We ran LAK on r2SCAN geometries on a Ga atom (bonded to 4 O; 2.43 Å from the defect) at interstitial H (charge -1; as a hydroxyl; nearest metals Ga at 2.4 Å, Ga at 2.6 Å, Ga at 3.0 Å, Ga at 3.4 Å and Ga at 3.4 Å) in amorphous Ga2O3 (remark: such values missed their lab check; a learned potential made the glass; metals trap two of the electrons; includes a lasting rearrangement of the glass) and found that its C_Q (e²qQ/h) of ⁷¹Ga is 15.3 MHz.
When a Ga atom (bonded to 4 O; 2.08 Å from the defect) at an O vacancy (charge +2; the missing O was bonded to 2 In and 2 Ga; nearest metals In at 1.8 Å, Ga at 2.1 Å, In at 2.2 Å, Ga at 2.6 Å and Ga at 3.4 Å) in amorphous indium-gallium oxide (2:1 In:Ga) is calculated with LAK on r2SCAN geometries (remark: such values missed their lab check; a learned potential made the glass; includes a lasting rearrangement of the glass; the sign means little, as η is near 1), the C_Q (e²qQ/h) of ⁷¹Ga is 21.2 MHz.